Computed values

With DD-RSH-CAM, we obtain for hydrogen at the oxygen position in wurtzite beryllium monoxide in P63mc, No. 186 (remark: this charge state isn't settled) a H–Be nearest-neighbour bond length for charge -3 of 1.36 Å, a H displacement from the ideal lattice site, charge state -3 of 1.41 Å, a H–Be nearest-neighbour bond length for charge -5 of 1.39 Å and a H displacement from the ideal lattice site, charge state -5 of 1.15 Å.